DFT results

trigonal ordered Hf0.6Zr0.4S0.2Se1.8 (P3m1, no. 156), neutral Zr on the Hf site (Zr_{Hf}) (site 1 of 3), pure-element reservoirs, 45-atom supercell / rev-vdW-DF2 (remark: doubtful: it includes the strain energy of another functional's geometry) / E_f 0.08 eV
trigonal Au2CuSn3 (P312, no. 149), neutral Cu on the Au site (Cu_{Au}) (next to 2 Cu and 6 Sn), pure-element reservoirs, 36-atom supercell / SCAN+rVV10 (remark: doubtful: it includes the strain energy of another functional's geometry) / E_f 0.59 eV
tetragonal SrGd2Al2O7 (I4/mmm, no. 139), neutral Gd on the Sr site (Gd_{Sr}), pure-element reservoirs, 48-atom supercell / PBEsol / E_f 0.15 eV
tetragonal Ca2IrSn8 (P4/mmm, no. 123), neutral missing Sn atom (V_{Sn}) (site 1 of 3), pure-element reservoirs, 33-atom supercell / PBEsol / E_f 0.95 eV